Computed values

RPBE//rev-vdW-DF2 predicts that the reaction Ta((CH3)3CN)(N(CH3)2)3(g) + 3 Al(CH3)3(g) → Al3Ta(s) + CH3C(CH2)CH3(g) + 3 CH3NCH2(g) + 4 C2H4(g) + HCN(g) + 7 H2(g) (remark: this method missed its lab check, putting depositions too far uphill) has a ZPE-uncorrected reaction energy (electronic energies only) of 9.06 eV, a reaction Gibbs energy at 200 °C with all gaseous species at partial pressures of 1 bar of 0.59 eV, a reaction Gibbs energy at 300 °C with all gaseous species at partial pressures of 1 bar of -0.86 eV and a reaction Gibbs energy at 400 °C with all gaseous species at partial pressures of 1 bar of -2.31 eV. RPBE//rev-vdW-DF2 gives the reaction of MoO2Br2(g) with 5 SiH2Cl2(g) to give MoSi2(s), SiBr2(g), 2 SiO(g) and 10 HCl(g) (remark: this method missed its lab check, putting depositions too far uphill) a ZPE-uncorrected reaction energy (electronic energies only) of 9.18 eV, a reaction Gibbs energy at 200 °C with all gaseous species at partial pressures of 1 bar of 4.61 eV, a reaction Gibbs energy at 300 °C with all gaseous species at partial pressures of 1 bar of 3.71 eV and a reaction Gibbs energy at 400 °C with all gaseous species at partial pressures of 1 bar of 2.82 eV. rev-vdW-DF2 predicts that the reaction 5 MoO2Br2(g) + 8 SiCl4(g) + 21 H2(g) → Mo5Si3(s) + 5 SiBr2Cl2(g) + 22 HCl(g) + 10 H2O(g) (remark: this method missed its lab check, putting depositions too far uphill) has a ZPE-uncorrected reaction energy (electronic energies only) of 9.43 eV, a reaction Gibbs energy at 200 °C with all gaseous species at partial pressures of 1 bar of 7.75 eV, a reaction Gibbs energy at 300 °C with all gaseous species at partial pressures of 1 bar of 7.00 eV and a reaction Gibbs energy at 400 °C with all gaseous species at partial pressures of 1 bar of 6.30 eV. r2SCAN+rVV10//rev-vdW-DF2 predicts that the reaction Ru(EtCp)2(g) + SiH3N(CH3)2(g) → RuSi(s) + 2 cyclo[C(CHCH3)CHCHCHCH](g) + CH3NCH2(g) + 3 H2(g) (remark: this method missed its lab check, putting depositions too far uphill) has a ZPE-uncorrected reaction energy (electronic energies only) of 2.97 eV, a reaction Gibbs energy at 200 °C with all gaseous species at partial pressures of 1 bar of -0.34 eV, a reaction Gibbs energy at 300 °C with all gaseous species at partial pressures of 1 bar of -0.91 eV and a reaction Gibbs energy at 400 °C with all gaseous species at partial pressures of 1 bar of -1.49 eV. r2SCAN+rVV10//rev-vdW-DF2 gives the reaction MoH2Cp2(g) + 10 H2O(g) → Mo(s) + 10 CO(g) + 16 H2(g) (remark: this method missed its lab check, putting depositions too far uphill) a ZPE-uncorrected reaction energy (electronic energies only) of 17.53 eV, a reaction Gibbs energy at 200 °C with all gaseous species at partial pressures of 1 bar of 4.79 eV, a reaction Gibbs energy at 300 °C with all gaseous species at partial pressures of 1 bar of 2.81 eV and a reaction Gibbs energy at 400 °C with all gaseous species at partial pressures of 1 bar of 0.79 eV. optB88-vdW//rev-vdW-DF2 gives the reaction NiCp(NO)(g) + 2 SiH3CH3(g) → NiSi2(s) + CpH(g) + 3/2 H2(g) + NO(g) + 2 CH4(g) (remark: this method missed its lab check, putting depositions too far uphill) a ZPE-uncorrected reaction energy (electronic energies only) of -0.66 eV, a reaction Gibbs energy at 200 °C with all gaseous species at partial pressures of 1 bar of -1.95 eV, a reaction Gibbs energy at 300 °C with all gaseous species at partial pressures of 1 bar of -2.22 eV and a reaction Gibbs energy at 400 °C with all gaseous species at partial pressures of 1 bar of -2.50 eV. optB88-vdW//rev-vdW-DF2 gives the RuO4/CH3CH2OH process for Ru, RuO4(g) + 4 CH3CH2OH(g) → Ru(s) + 4 CH3CHO(g) + 4 H2O(g) (remark: this method missed its lab check, putting depositions too far uphill) a ZPE-uncorrected reaction energy (electronic energies only) of -2.73 eV, a reaction Gibbs energy at 200 °C with all gaseous species at partial pressures of 1 bar of -5.41 eV, a reaction Gibbs energy at 300 °C with all gaseous species at partial pressures of 1 bar of -5.89 eV and a reaction Gibbs energy at 400 °C with all gaseous species at partial pressures of 1 bar of -6.38 eV. rev-vdW-DF2 gives the reaction Co(acac)3(g) + 2 SiCl4(g) + 5/2 H2(g) → CoSi2(s) + 2 CH2CO(g) + 7/2 C2H4(g) + 4 CO(g) + 8 HCl(g) (acac: acetylacetonate) (remark: this method missed its lab check, putting depositions too far uphill) a ZPE-uncorrected reaction energy (electronic energies only) of 15.52 eV, a reaction Gibbs energy at 200 °C with all gaseous species at partial pressures of 1 bar of 5.20 eV, a reaction Gibbs energy at 300 °C with all gaseous species at partial pressures of 1 bar of 3.27 eV and a reaction Gibbs energy at 400 °C with all gaseous species at partial pressures of 1 bar of 1.37 eV.